Simulation summary

Y3Zr2Sb3 (space group P6_3/mcm) was studied in r2SCAN+rVV10, where its elastic constant (C11) equals 169 GPa, its elastic constant (C12) equals 69.4 GPa, its elastic constant (C13) equals 32.3 GPa, its elastic constant (C33) equals 193 GPa and its elastic constant (C44) equals 44.7 GPa. Within r2SCAN+SOC, sodium tetraphenylborate (space group I-42m) is found to have a valence spin splitting of 0.00 meV and a conduction spin splitting of 0.00 meV.